With r²SCAN, we obtain for the (001) face of Ir4InSe8 (F-43m, No. 216) (15.9 Å film) a mean nearest-neighbor separation of 2.475 angstrom, a z_max − z_min of the slab's atomic positions of 13.77 angstrom and a shortest interatomic contact of 2.369 angstrom.

Calculations on the (001) face of BaMgS2 (Pnma, No. 62) (20.7 Å film) with HSE yield a mean nearest-neighbor separation of 2.602 angstrom, a z_max − z_min of the slab's atomic positions of 19.56 angstrom and a shortest interatomic contact of 2.377 angstrom.

Calculations on the (100) face of silver gallate (Pna2_1, No. 33) (5.5 Å film) with r²SCAN yield a mean nearest-neighbor separation of 1.886 angstrom, a z_max − z_min of the slab's atomic positions of 4.252 angstrom and a shortest interatomic contact of 1.781 angstrom.

With r²SCAN, we obtain for the (11-20) surface of YScCSe (P63mc) (9.0 Å film) a mean nearest-neighbor separation of 2.358 angstrom, a z_max − z_min of the slab's atomic positions of 8.323 angstrom and a shortest interatomic contact of 2.143 angstrom.

Calculations on the (001) face of titanium orthosilicate (P-42_1m, No. 113) (17.1 Å film) with HSE yield a mean nearest-neighbor separation of 1.785 angstrom, a z_max − z_min of the slab's atomic positions of 15.40 angstrom and a shortest interatomic contact of 1.721 angstrom.

Calculations on the (10-10) face of C14 Laves phase TaV2 (13.1 Å film) with r²SCAN yield a mean nearest-neighbor separation of 2.584 angstrom, a z_max − z_min of the slab's atomic positions of 11.76 angstrom and a shortest interatomic contact of 2.275 angstrom.

With HSE06+D3, we obtain for a nanosheet of Pd2Se3 (Cmcm, No. 63) (3 layers) a mean nearest-neighbor separation of 2.412 angstrom, a thickness between the outermost atoms of 16.58 angstrom and an average layer-to-layer distance of 6.388 angstrom.

Calculations on the (11-20) face of SrPbSe2 (R-3m, No. 166) (6.5 Å film) with HSE yield a mean nearest-neighbor separation of 3.031 angstrom, a z_max − z_min of the slab's atomic positions of 4.310 angstrom and a shortest interatomic contact of 2.927 angstrom.

With r²SCAN, we obtain for the (10-10) surface of Ru5Ir (P-62m) (16.2 Å film) a mean nearest-neighbor separation of 2.619 angstrom, a z_max − z_min of the slab's atomic positions of 14.69 angstrom and a shortest interatomic contact of 2.592 angstrom.

With r²SCAN, we obtain for the (001) surface of PbTe2 (Pa-3) (15.3 Å film) a mean nearest-neighbor separation of 2.861 angstrom, a z_max − z_min of the slab's atomic positions of 12.98 angstrom and a shortest interatomic contact of 2.749 angstrom.

With HSE, we obtain for the (110) face of HgZnSSe (P222_1, No. 17) (4.1 Å film) a mean nearest-neighbor separation of 2.360 angstrom, a z_max − z_min of the slab's atomic positions of 2.704 angstrom and a shortest interatomic contact of 2.257 angstrom.

With r²SCAN, we obtain for the (110) surface of Ti2NbCN2 (I4mm) (10.7 Å film) a mean nearest-neighbor separation of 2.082 angstrom, a z_max − z_min of the slab's atomic positions of 8.878 angstrom and a shortest interatomic contact of 2.001 angstrom.